DFT results

When ordered Sn0.25Si0.75O2 [P3, no. 143] (1.5 GPa) is calculated with r2SCAN, the hole mass (harmonic mean over directions) is 2.329 m_e.
When ZrO2 [P42/nmc] (-4.5% biaxial strain in the (100) plane) is calculated with HSE06@PBE, the calculated band gap is 5.76 eV. When unstrained ZrO2 (tetragonal, P42/nmc) is measured, the band gap is 5.8 eV.